Computed values

SnTaMoS₆ in P3m1, P = 1.5 GPa by LDA => D(E) averaged from about 0.2 eV below to about 0.2 eV above EF 0.337 states/eV per atom
In2Te in Cm by PBEsol (remark: doubtful) => D(E) averaged from about 0.2 eV below to about 0.2 eV above EF 0.243 states/eV per atom